DFT results

When an O atom (bonded to 1 Ga and 2 Zn; 3.79 Å from the defect) at interstitial H (charge +1; as a hydroxyl; nearest metals Ga at 2.4 Å, Zn at 2.5 Å, Zn at 2.7 Å, Zn at 2.7 Å and Zn at 3.2 Å) in low-density a-InGaZnO4 model with ρ = 4.75 g·cm⁻³ is calculated with LAK on r2SCAN geometries (remark: such values missed their lab check; a learned potential made the glass), the quadrupole coupling C_Q of ¹⁷O is 5.10 MHz.